Computed values

Si(100)-(2×1), with one H on each dimer atom, etch step (*Si)2(*SiH)SiBr + Br2(g) → (*Si)2SiBr2 + *SiHBr (Br2 breaking the Si-Si dimer bond), 1.18 nm² cell by r2SCAN+rVV10 (remark: not checked against measurements; the molecule's second half may instead land elsewhere or escape) -> reaction energy (from the separated reactants to the product) -2.39 eV
the reaction Hf(NH)F3* → Hf(HF)NF2* on Hf/N-terminated HfN(100) by rev-vdW-DF2 (remark: this method puts whole depositions too far uphill) -> reaction energy (each species adsorbed separately) 2.98 eV
OH-terminated α-quartz SiO₂(0001) (geminal silanols, 9.7 OH/nm²), etch step (*O)2SiCl2 + HCl(g) + H2O(g) → (*O)SiCl3 + *OH + H2O(g) (HCl breaking the Si-O back bond, with H2O as the proton's relay), 1.44 nm² surface cell by HSE06-D3(BJ)//r2SCAN+rVV10 with a CCSD(T) cluster correction (remark: not checked against measurements) -> reaction energy (from the separated reactants to the separated products) 0.36 eV, reaction energy (from the separated reactants to the adsorbed products, before desorption) 0.16 eV, desorption energy of the gaseous product 0.20 eV
hydroxylated wurtzite ZnO(10-10), with 3.0 terminal OH, 3.0 bridging OH and 3.0 H2O per nm², etch step *Zn + *OH + HBr(g) → *Zn-Br + H2O(g) (HBr turning OH into H2O), 1.34 nm² surface cell by rev-vdW-DF2//r2SCAN+rVV10 (remark: not checked against measurements) -> reaction energy (from the separated reactants to the separated products) -0.95 eV, reaction energy (from the separated reactants to the adsorbed products, before desorption) -1.40 eV, desorption energy of the gaseous product 0.44 eV
the reaction Co(acac)2* → Co(acac)* + acac* on Co/Si-terminated CoSi2(110), acac: acetylacetonate by optB88-vdW//rev-vdW-DF2 (remark: this method puts whole depositions too far uphill) -> reaction energy (each species adsorbed separately) -1.41 eV
surface step TiI₄* + SiCl₃* → TiI₃* + SiCl₃I* at the (131) surface of C54-phase TiSi₂ with mixed Si/Ti termination (axes a < b < c) by rev-vdW-DF2 (remark: this method puts whole depositions too far uphill; an adsorbate has partly split) -> reaction energy (each species adsorbed separately) 0.68 eV
InAs (110) surface, no adsorbates, etch step (*As)(*AsH)(*F)InF2 → the surface without it + InF3(g) (InF3 leaving; once the site has reacted with 3 HF), 1.57 nm² surface cell by HSE06-D3(BJ)//r2SCAN+rVV10 (remark: not checked against measurements; it's only for a move to another site) -> reaction energy (to the adsorbed products, before desorption) 0.19 eV
amorphous-phase HfSiO₄, reaction Hf-O + CH3OH → Hf-OCH3 + H-O of one molecule with one Hf-O bond, at one 1.98 Å bond in a linkage with Hf–O–Si angle 142°, chosen for a low saddle-point energy, nearest neighbours 6 O for the attacked Hf and 1 Si plus 1 Hf for the leaving O by rev-vdW-DF2 on r2SCAN+rVV10 geometries (remark: the same calculation in r2SCAN+rVV10 missed its lab check on reaction energies; a learned potential made the glass; other bonds change too; the search is unsure in glasses with a metal; the attacked bond doesn't fully break) -> reaction energy (from the free gas and the empty glass, negative if favourable) -1.01 eV
transfer of the cyclo-CCHCHCHCHCH ligand from the W adatom of W(cyclo-CCHCHCHCHCH)* to the W(110) surface by r2SCAN+rVV10//rev-vdW-DF2 (remark: this method puts whole depositions too far uphill; an adsorbate's ring lies on the surface, and has nearly left its metal) -> reaction energy (each species adsorbed separately) 0.50 eV
reaction HfI4* + Si* → HfI3* + SiI* on Si-terminated HfSi(210) (axes b < c < a) by RPBE//rev-vdW-DF2 (remark: this method puts whole depositions too far uphill) -> reaction energy (each species adsorbed separately) 0.25 eV
Cl-terminated Si₀.₅Ge₀.₅(100)-(2×1) surface with one Cl per dimer atom, etch step (*Ge)GeCl3 + *Ge-Cl → *Ge + *Ge + GeCl4(g) (GeCl4 leaving, with a neighbour's Cl; once the site has reacted with 2 Cl2), Ge site with initial bonds d(Ge–Cl) = 2.17, 2.17 and 2.18 Å, d(Ge–Ge) = 2.57 Å, A_cell = 1.22 nm² by rev-vdW-DF2//r2SCAN+rVV10 (remark: not checked against measurements; includes the strain of a crowded layer; one random arrangement of the alloy) -> reaction energy (to the adsorbed products, before desorption) -0.64 eV
PF₂O* → PF₂* + O* on Rh(100) by RPBE//rev-vdW-DF2 (remark: not checked against measurements) -> reaction energy (each species adsorbed separately) 0.42 eV
elementary step SiH₃OCH(CH₃)₂* → CH₃CH(CH₃)O* + SiH₃* on Ti₅Si₃(0001) with mixed Si/Ti termination by rev-vdW-DF2 (remark: not checked against measurements; the program warned about an electronic state) -> reaction energy (each species adsorbed separately) -1.28 eV
Ni(111) with 1.2 Cl per nm² on its terrace, etch step *NiCl + *Cl → NiCl2(g) (the Ni is an adatom, and takes Cl from the terrace), 0.83 nm² cell by r2SCAN+rVV10 (remark: not checked against measurements; the open-shell product is less sure) -> reaction energy (to the separated products) 3.14 eV, desorption energy of the gaseous product 3.20 eV
elementary step C₂H₂* → 2 CH* on a CoAl(110) slab exposing both Al and Co and precovered with 4.4 AlCl/nm², surface cell area 0.91 nm² by rev-vdW-DF2 (remark: not checked against measurements) -> reaction energy (each species adsorbed separately) 0.42 eV
formation of AlCl* and N(CH₃)₂* from Al(N(CH₃)₂)Cl* on the NiAl(100) surface terminated by aluminum by r2SCAN+rVV10//rev-vdW-DF2 (remark: this method puts whole depositions too far uphill) -> reaction energy (each species adsorbed separately) -0.13 eV